crystal	symmetry	case	theory	remark	result
V2AlC	P63/mmc	Cd on V's site	PBEsol on r2SCAN geometries	not checked against measurements	Cd impurity formation energy, referenced to bulk Cd and bulk V 3.95 eV
CH3N(CH3)CH2CH2NCH3(ads) on NiAl(100) with Al termination	-	-	rev-vdW-DF2	-	Bader charge on the adsorbate (net) -1.10 e; ΔΦ (after minus before adsorption) at one adsorbate per 1.0 nm² -1.42 eV; highest-frequency harmonic mode of the adsorbate 3014 cm^-1
amorphous indium gallium zinc oxide with an atomic ratio of In:Ga:Zn = 5:1:6	-	O atom (bonded to 2 In and 2 Zn; 3.52 Å from the defect) at an O vacancy with one H 2.4 Å away (charge -1; as H on metal; the missing O was bonded to 1 In and 2 Zn; the metals nearest to the vacant site are Zn at 1.5 Å, Zn at 1.6 Å, In at 2.4 Å, Zn at 2.8 Å and Zn at 2.9 Å)	HSE06 on r2SCAN geometries	such values missed their lab check; a learned potential made the glass; it may ionize in a larger cell; metals trap two of the electrons, and in HSE06 such forms are almost never as stable as charge +1; the sign means little, as η is near 1	¹⁷O QCC (C_Q) -2.87 MHz
the reaction SiFN(CH3)2* → N(CH3)2* + SiF* on Si-terminated HfSi(210) (axes b < c < a)	-	-	rev-vdW-DF2	this method missed its lab check; the saddle has no imaginary mode on a rigid slab	forward activation barrier from the adsorbed reactant 1.11 eV
HfZrO4 (hafnium zirconate)	No. 7	substitutional Si impurity at the Hf site paired with a substitutional Si impurity at the Hf site, an ordered alloy, in its lowest form at each charge	DD-r2SCAN	not checked against measurements	algebraically smallest eigenvalue of P_ij, the elastic dipole tensor, in the 0 charge state (positive if the crystal expands) -29.3 eV; intermediate eigenvalue of the elastic dipole tensor in charge state 0 (positive for lattice expansion) -15.9 eV; largest principal value of the elastic dipole tensor in charge state 0 (positive for lattice expansion) 6.9 eV
subsurface boron occupying an interstitial position in Si-terminated NiSi2(111)	-	2.0 B atoms/nm², most stable site up to 2.58 Å deep	r2SCAN+rVV10 on rescaled rev-vdW-DF2 geometries	the same calculation in rev-vdW-DF2 missed its lab check on pure metals; a host atom moved far off its site; metastable, as a structure with a displaced host atom lies lower	absorption energy of B relative to BH3(g) − 3/2 H2(g) (negative = exothermic) 1.68 eV; energy relative to the adsorbed state B* 0.72 eV
BN	F-43m	Cr on B's site, net spin 2 μB at charge +1 and 3 μB at charge 0	r²SCAN	such values missed their lab check	luminescence band width at 0 K for capture of an electron by the defect with charge +1 0.50 eV; 0 K emission peak width (FWHM) for capture of a VBM hole by the 0 charge state 0.53 eV
gas-phase reaction MoCl5(NCMe) → MoCl5 + MeCN	-	NCMe: acetonitrile	a collision-limit estimate on ωB97M-V//PBE0-D3(BJ)	not checked against measurements	upper limit of log10 k∞ (k∞ in s⁻¹) at 200 °C 10.9; upper limit of log10 k∞ (k∞ in s⁻¹) at 300 °C 12.0
monoclinic zirconium oxide	-	substitutional Cd impurity at the Zr site, net spin 1 μB at charge -1 and 0 μB at charge -2	r²SCAN	one charge is never the lowest (negative U); from an extrapolated curve; such values missed their lab check	reorganisation energy λ for q = -1, starting at the q = -2 equilibrium geometry 0.66 eV; Huang–Rhys S of the final charge state -1 after a vertical transition at the geometry of charge state -2 17
monoclinic (P21/c) Hf0.5Zr0.5O2 with Er on 6.25% of the cation sites and compensating vacancies on 1.56% of the O sites	-	clamped to the polar phase's (001) plane at -2% biaxial strain, in its own lowest orientation, one quasi-random Hf15Zr15Er2O63 cell	r2SCAN+rVV10	-	mean interatomic distance from O to its bonded neighbors 2.117 Å
Cs single atom + V_S(top) in free-standing 1T-ZrS2 monolayer	-	where it lands from above	r2SCAN+rVV10	the spin state depends on the k-mesh	μ_Cs (Hirshfeld) 0.01 Bohr magnetons; total magnetisation 1 Bohr magnetons
Ga-Zn-O in the amorphous phase (Ga:Zn at. ratio 1:5)	-	O atom (bonded to 5 Zn at 1.95 to 2.27 Å), defect-free, quenched sample 7	HSE06 on r2SCAN geometries	such values missed their lab check; a learned potential made the glass; the sign means little, as η is near 1	¹⁷O QCC (C_Q) -3.32 MHz
W(110) without adsorbates	-	one impact of a neutral 25 eV Kr atom, incident along the normal, aimed at a point 0.1 Å from the highest W atom, on a line that passes 0.10 Å from W at the top and 1.48 Å from W 2.1 Å below the top, slab at 0 K, depths below the host's highest atom, negative above it	r2SCAN molecular dynamics	one trajectory, not a mean	projectile KE after 61.9 fs 5.27 eV; projectile KE after 79.8 fs 6.07 eV; projectile KE after 97.1 fs 6.25 eV; projectile KE after 114.2 fs 6.26 eV
In-Ga-O in the amorphous phase (In:Ga at. ratio 2:1)	-	O atom (bonded to 1 In and 2 Ga; to 2 In and 2 Ga without the defect; 2.50 Å from the defect) at an O vacancy holding one H (charge -1; as H on metal; the missing O was bonded to 2 In and 1 Ga; nearest metals Ga at 1.5 Å, In at 2.0 Å, In at 2.6 Å, In at 3.2 Å and Ga at 3.2 Å)	LAK on r2SCAN geometries	such values missed their lab check; a learned potential made the glass; it may ionize in a larger cell; metals trap two of the electrons, and in HSE06 such forms are almost never as stable as charge +1; the sign means little, as η is near 1	¹⁷O QCC (C_Q) 3.72 MHz
rhombohedral LaAlO3	R-3c	Ru migration by the interstitial mechanism, path: the lowest for long-range travel, charge +1	PBEsol	rough, as the host's stress is far from linear; a rival form or path lies close; an unconfirmed saddle; depends on the cell's size; not checked against measurements	volume of migration, defined as +∂E_m/∂p 4.1 Å^3
reaction Ru(C6H6)(chd)* → Ru(C6H6)* + chd* on Al-terminated RuAl(100) precovered with 1.9 CH3CH(CH2)CH3 per nm²	-	1.61 nm² cell, chd: 1,3-cyclohexadiene	harmonic transition-state theory on RPBE//rev-vdW-DF2	no saddle, and the path may rise further; may be too fast, as any rise to the separated fragments isn't counted; the reactant is unbound in this method, so this means little	log10 of the rate constant of the forward reaction in s⁻¹ at 200 °C -25.2; log10 of the rate constant of the forward reaction in s⁻¹ at 300 °C -18.6; log10 of the rate constant of the forward reaction in s⁻¹ at 400 °C -13.9
α-aluminium oxide	-	substitutional C impurity at the O site paired with a substitutional Y impurity at the Al site, charge 0, spin 1, about C1 symmetry	DD-PBE0 on HSE06 geometries	such values missed their lab check; not corrected for spin contamination; values under 150 MHz may be the supercell's	D_SS 21854 MHz; magnitude of the spin-spin contribution to the fine-structure parameter E 112 MHz
unpassivated Si(111)-2×2 with adatoms and rest atoms	-	etch step SF4(g) → F (on 1 Si) + SF3 (on 1 Si) (SF4 breaking its S-F bond), 1.54 nm² cell	r2SCAN+rVV10	not checked against measurements	activation energy from the adsorbed state 0.17 eV; transition state energy with respect to the separated reactants -0.48 eV; activation energy of the reverse reaction 3.39 eV
α-cristobalite SiO2(101) with 4.9 single silanols per nm²	-	band of the bend of OH bonded to Si (2 modes per cell) at the reacting site before the step O-HfI3* + NH3 → O-HfI2(NH2)* + HI (earlier: HfI4 binds at O-H and loses I as HI), 1.6 nm² cell	PBEsol	such values missed their lab check in r2SCAN+rVV10	intensity-weighted band centre (harmonic) 878 cm^-1
GaF3(01-12), fivefold site	-	reaction GaH2* + F* → Ga vacancy + GaH2F(g) at a top Ga atom (originally bonded to 5 F), 2.01 nm² cell	HSE06-D3(BJ)//r2SCAN+rVV10	not checked against measurements; a state may be metastable	etch product desorption energy 2.68 eV
V_O near the Si2N2O/Si(001) interface	-	2.3 Å into the amorphous Si2N2O from interface 1, at a site bonded to 2 Si	HSE06	one site in one model	spin-only total magnetic moment of the supercell, charge state 0 0.00 Bohr magnetons; minimum Si–Si distance across the vacancy (q = 0) 2.48 Å
initially clean NiSi(010) (Pnma setting, b the shortest axis) after adsorption of 3.5 N/nm²	-	1.13 nm² cell	RPBE//r2SCAN+rVV10	a rebuilt layer, which a real surface needn't reach; the starting surface has a lower form	electron work function 4.57 eV; ΔWF vs. unmodified surface 0.02 eV
In2O3 in the amorphous phase	-	O atom (bonded to 3 In at 2.09 to 2.18 Å), defect-free, quenched sample 5	HSE06 on r2SCAN geometries	such values missed their lab check; a learned potential made the glass	¹⁷O QCC (C_Q) 4.05 MHz
the reaction Ir(CH2CHCH2)(CO)3* → Ir(CO)3* + CH2CHCH2* on Ir(211) precovered with 2.2 CH2CHCH2 per nm²	-	1.82 nm² cell	optB88-vdW//rev-vdW-DF2	the same calculation in rev-vdW-DF2 missed its lab check on clean surfaces' barriers; it may split as it lands; only an estimate, as no saddle converged	forward activation barrier from the adsorbed reactant 0.49 eV